* amorphous HfO2 with 6.7 OH per nm², F atom (bonded to S; F-S 1.66 Å) of intact adsorbed SF4, coverage 0.84 per nm²: r2SCAN+rVV10 (remark: one small patch, and a learned potential made the glass) height above the adsorbate-free surface's top heavy atom -0.9 Å
* bare GaN(10-10), F atom (in F5W; bonded to W; F-W 1.83 Å; one of 3 alike) of the adsorbed product of the step WF6 → WF5* + F*, coverage 1.01 per nm²: r2SCAN+rVV10 (remark: the product may have lower forms) height above the adsorbate-free surface's top heavy atom 2.5 Å
* bare NiSi(010), in the setting Pnma, whose b is the shortest axis, N atom (in C6H18N3Sn; bonded to 2 C and Sn, and to Si of the surface; N-C 1.48 to 1.49 Å, N-Sn 2.39 Å, N-surface Si 1.86 Å) of reacted Sn(NMe2)4 (split into C6H18N3Sn (on Ni and Si) and C2H6N (on Si)), coverage 0.44 per nm²: r2SCAN+rVV10 (remark: the thin slab distorts; the surface is metastable, as it has a lower form; other products may be lower) height above the adsorbate-free surface's top heavy atom 1.9 Å
* bare Ru(0001), Zr atom (bonded to H, 3 N and C, and to 2 Ru of the surface) of intact adsorbed ZrCp(NMe2)3, coverage 0.99 per nm²: r2SCAN+rVV10 (remark: partly dissociated, with a bond stretched by over 18%) height above the adsorbate-free surface's top heavy atom 2.5 Å